First-principles data

(10-10)-oriented C40 vanadium disilicide surface (P6222, No. 180), top layer half a plane of V, then 2 Si by DFT (r2SCAN) => average surface stress (fxx + fyy)/2 (positive in tension) 1.3 N/m
(0001)-oriented calcite calcium carbonate surface (R-3c, No. 167), top layer half a plane of Ca, then CO3 by DFT (r2SCAN) => average surface stress (fxx + fyy)/2 (positive in tension) 0.7 N/m
(100)-oriented MnP-type tungsten phosphide surface, top layer P, then W by DFT (r2SCAN) => average surface stress (fxx + fyy)/2 (positive in tension) 1.5 N/m
(110)-oriented Ti3P surface (P42/n, No. 86), top layer 2 Ti, then TiP by DFT (r2SCAN) => average surface stress (fxx + fyy)/2 (positive in tension) 0.4 N/m
ZrIr (Pm-3m), (111) surface, ending in half a plane of Zr over Ir by DFT (r2SCAN) => average surface stress (fxx + fyy)/2 (positive in tension) 2.2 N/m
(301)-oriented MgIn8 surface (I4/mmm, No. 139), top layer MgIn8, then MgIn8 by DFT (r2SCAN) => average surface stress (fxx + fyy)/2 (positive in tension) 0.4 N/m
Heusler Pd2HfSn (Fm-3m), (111) surface, ending in half a plane of Sn over Pd by DFT (r2SCAN) => average surface stress (fxx + fyy)/2 (positive in tension) 2.1 N/m
(010)-oriented Y3Cu2 surface (Cmmm, No. 65), top layer half a plane of Y, then Y and Cu by DFT (r2SCAN) => average surface stress (fxx + fyy)/2 (positive in tension) 1.1 N/m
(110)-oriented fcc rhodium monohydride surface, top layer RhH, then RhH by DFT (r2SCAN) => average surface stress (fxx + fyy)/2 (positive in tension) 1.9 N/m
(10-10)-oriented ScRhAs surface (P-62m, No. 189), top layer Sc, then As by DFT (r2SCAN) => average surface stress (fxx + fyy)/2 (positive in tension) 3.1 N/m
Ti6Sn2N (P-3m1), (10-10) surface, ending in TiSn over 2 Ti by DFT (r2SCAN) => average surface stress (fxx + fyy)/2 (positive in tension) 2.2 N/m
Al12Si (Im-3), (310) surface, ending in Al over 2 Al, Al and 2 Al by DFT (r2SCAN) => average surface stress (fxx + fyy)/2 (positive in tension) 1.3 N/m
AgFe2Mo3O12 (P-1), (010) surface, ending in O over O and AgO by r²SCAN+U => average surface stress (fxx + fyy)/2 (positive in tension) 0.2 N/m
Ca5Si3 (I4/mcm), (001) surface, ending in half a plane of Si over 2 Ca by DFT (r2SCAN) => average surface stress (fxx + fyy)/2 (positive in tension) -0.9 N/m
(10-10)-oriented HP-LaPdSn surface, top layer La, then Pd by DFT (r2SCAN) => average surface stress (fxx + fyy)/2 (positive in tension) 1.2 N/m
(112)-oriented BaLa2FeS5 surface (I4/mcm, No. 140), top layer half a plane of Fe2S2, then S by DFT (r2SCAN) => average surface stress (fxx + fyy)/2 (positive in tension) 0.2 N/m
(01-12)-oriented MgZr2 surface (R-3m, No. 166), top layer half a plane of Mg, then Zr by DFT (r2SCAN) => average surface stress (fxx + fyy)/2 (positive in tension) 0.7 N/m
(100)-oriented double perovskite Ba2MnMoO6 surface, top layer half a plane of Ba, then O by r²SCAN+U => average surface stress (fxx + fyy)/2 (positive in tension) 1.9 N/m
scandium(III) sulfide (Sc2S3) (R-3, No. 148), (11-26) surface plane, top layer 2 S, then ScS by DFT (r2SCAN) => average surface stress (fxx + fyy)/2 (positive in tension) 0.7 N/m
(001)-oriented ThSi2-type yttrium disilicide surface (I41/amd, No. 141), top layer Si, then Y by DFT (r2SCAN) => average surface stress (fxx + fyy)/2 (positive in tension) -1.4 N/m
magnesium diselenite (MgSe2O5) (Pbcn, No. 60), (110) surface plane, top layer O, then Mg by DFT (r2SCAN) => average surface stress (fxx + fyy)/2 (positive in tension) 0.3 N/m
aluminum sulfide (Al2S3) (I41/amd, No. 141), (110) surface plane, top layer half a plane of Al, then Al3S6 by DFT (r2SCAN) => average surface stress (fxx + fyy)/2 (positive in tension) 1.4 N/m
CaNi3 (R-3m), (01-12) surface, ending in 3 Ni over Ca by DFT (r2SCAN) => average surface stress (fxx + fyy)/2 (positive in tension) 1.7 N/m
(110)-oriented B2 HoCd surface, top layer HoCd, then HoCd by DFT (r2SCAN) => average surface stress (fxx + fyy)/2 (positive in tension) 1.0 N/m
(111)-oriented Eu2Rh5B4 surface (Fmmm, No. 69), top layer half a plane of Rh, then Eu by DFT (r2SCAN) => average surface stress (fxx + fyy)/2 (positive in tension) 1.6 N/m
(105)-oriented SrSn4Te5 surface (Immm, No. 71), top layer SrSn4Te5, then SrSn4Te5 by r²SCAN+rVV10 => average surface stress (fxx + fyy)/2 (positive in tension) -0.2 N/m
silver phosphate (Ag3PO4) (C2/c, No. 15), (11-1) surface plane, top layer half a plane of Ag, then O by DFT (r2SCAN) => average surface stress (fxx + fyy)/2 (positive in tension) 1.1 N/m
(021)-oriented La2Al2Ge surface (Cmcm, No. 63), top layer La, then La and Al by DFT (r2SCAN) => average surface stress (fxx + fyy)/2 (positive in tension) 0.9 N/m
(01-12)-oriented Rb2Pb(SeO4)2 surface (R-3m, No. 166), top layer O, then Rb by DFT (r2SCAN) => average surface stress (fxx + fyy)/2 (positive in tension) 0.7 N/m
(010)-oriented Ag3MgF6 surface (P21/c, No. 14), top layer half a plane of F, then half a plane of F, Ag, F, AgMg, F, Ag, 2 F, 2 F and Ag by DFT (r2SCAN) => average surface stress (fxx + fyy)/2 (positive in tension) 0.0 N/m
LaCuSn (P63/mmc), (0001) surface, ending in half a plane of La over CuSn by DFT (r2SCAN) => average surface stress (fxx + fyy)/2 (positive in tension) 0.2 N/m
(001)-oriented La2SnO2S3 surface (Pnma, No. 62), top layer half a plane of La4S6, then Sn by DFT (r2SCAN) => average surface stress (fxx + fyy)/2 (positive in tension) 0.0 N/m